Calculated properties

BaAgIn6 (space group P4/mmm, #123) | PET-OMAD-S (machine-learned potential) | lowest Γ-point phonon frequency excluding acoustic modes (imaginary reported as negative) 19.76 cm^-1
TaAu3 (space group Pmmn, #59) | HISS | near-Fermi-level density of states (DOS, window half-width ≈ 0.2 eV) 0.230 states/eV per atom
CrRu2ZnCd (space group Pmmn, #59) | PET-OMat-S (machine-learned potential) (remark: without LO-TO splitting) | maximum zone-center phonon frequency (no LO-TO splitting) 286 cm^-1
Ga5AlN3As3 (space group P3m1), -2.4% biaxial strain in the (0001) plane | BEEF-vdW | near-Fermi-level density of states (DOS, window half-width ≈ 0.4 eV) 0.131 states/eV per atom
W5VN6 (space group P3m1, #156) | MACE-MPA-0 (machine-learned potential) (remark: doubtful: the cell is unstable against strain in DFT) | C44 46.92 GPa | Poisson's ratio νH in the Hill approximation 0.372 | polycrystalline longitudinal sound velocity 4.622 km/s | polycrystalline transverse sound velocity 2.084 km/s | Debye temperature ΘD from the average sound velocity 309.6 K
SrAu5Zn (space group I-4m2, #119) | DFT (PBEsol) | optical reflectivity at a wavelength of 589 nm 69.64 % | RI at 589 nm 1.825 | imaginary refractive index (589 nm) 4.008 | imaginary refractive index (193 nm) 1.520
Ti5Fe4Au (space group P4/mmm, #123) | DFT (PBEsol) | C33 290.6 GPa | C44 72.69 GPa | Poisson's ratio νH in the Hill approximation 0.322 | polycrystalline longitudinal sound velocity 6.002 km/s | polycrystalline transverse sound velocity 3.076 km/s | Debye temperature ΘD from the average sound velocity 433.8 K
BiSe2 (space group P-1, #2), under 1 GPa pressure | rVV10 | V/N 29.4 A^3/atom